Compound, System, Functional, Remark, Result
"Ca-doped m-Hf0.75Zr0.25O2 (P21/c), 3.12 cat% Ca, with 1.56% compensating O vacancies", "relaxed lattice parameters and positions (zero stress), one Hf23Zr8CaO63 SQS, no configurational averaging", GGA-PBEsol, -, "εr^S (static, mean) 18.6; lowest principal low-frequency permittivity at constant strain, electronic plus ionic 15.5; intermediate principal clamped static permittivity ε^S 19.4; largest principal static dielectric constant at fixed strain 21.0"
"tetragonal (P42/nmc) phase of ZrO2 doped with Ho on 6.25% of cation sites, with 1.56% of the O sites vacant for charge compensation", "relaxed lattice parameters and positions (zero stress), one Zr30Ho2O63 SQS, no configurational averaging", r²SCAN, the same calculation in r2SCAN+rVV10 missed its lab check, "εr^S (static, mean) 46.8; lowest principal low-frequency permittivity at constant strain, electronic plus ionic 20.6; intermediate principal clamped static permittivity ε^S 58.2; largest principal static dielectric constant at fixed strain 61.6"
"Hf0.5Zr0.5O2:(Sr,Ta) in the polar Pca2₁ phase, on 3.12% and 6.25% of cation sites respectively", "relaxed lattice parameters and positions (zero stress), one Zr15Hf14Ta2SrO64 SQS, no configurational averaging", HSE06, -, "εr^S (static, mean) 23.7; static relative permittivity εr along the long axis a at constant strain 20.5; κ along b (static, fixed strain) 26.0; static dielectric constant along the polar c axis at fixed strain 24.6"
perovskite PbTiO3, "(110) film at 0% biaxial strain, space group P1, pseudocubic axes a ≤ b, single domain at 0 K and fixed strain", GGA-PBEsol, "the same calculation in r2SCAN+rVV10 missed its lab check; the cell is polar, so this may be a frozen ferroelectric's response", average static dielectric constant 141; out-of-plane static dielectric constant 90.6; static dielectric constant along a 123; static κ along the b axis 51.2; static εr along c 247
P21/c monoclinic phase of Hf0.5Zr0.5O2 with La dopants on 6.25% of cation sites and W co-dopants on 3.12%, "relaxed lattice parameters and positions (zero stress), one Zr15Hf14La2WO64 SQS, no configurational averaging", LDA, -, "εr^S (static, mean) 19.9; lowest principal low-frequency permittivity at constant strain, electronic plus ionic 16.0; intermediate principal clamped static permittivity ε^S 20.8; largest principal static dielectric constant at fixed strain 22.9"
tetragonal (P42/nmc) ZrO2 with Mg on 6.25% of the cation sites and Nb on 12.5% of the cation sites, "stress-free, one quasi-random Zr26Nb4Mg2O64 cell", r²SCAN, the same calculation in r2SCAN+rVV10 missed its lab check, "εr^S (static, mean) 63.9; lowest principal low-frequency permittivity at constant strain, electronic plus ionic 18.7; intermediate principal clamped static permittivity ε^S 78.3; largest principal static dielectric constant at fixed strain 94.8"
perovskite cell of 8 SrTiO3 units with co-substitution of 1 Sr by Bi and 1 Ti by Sc, "one quasi-random cell, stress-free, space group R3, pseudocubic axes a ≤ b ≤ c, single domain at 0 K and fixed strain", GGA-PBEsol, "the same calculation in r2SCAN+rVV10 missed its lab check; the cell is polar, so this may be a frozen ferroelectric's response; omits the quantum motion that keeps real SrTiO3 non-polar", average static dielectric constant 65.4; static dielectric constant along a 65.4; static κ along the b axis 65.4; static εr along c 65.4
"Hf0.5Zr0.5O2:(Sc,Mo) in the polar Pca2₁ phase, on 12.5% and 6.25% of cation sites respectively", "relaxed lattice parameters and positions (zero stress), one Hf13Zr13Sc4Mo2O64 SQS, no configurational averaging", r2SCAN+rVV10, -, "εr^S (static, mean) 24.5; static relative permittivity εr along the long axis a at constant strain 20.3; κ along b (static, fixed strain) 26.4; static dielectric constant along the polar c axis at fixed strain 26.7"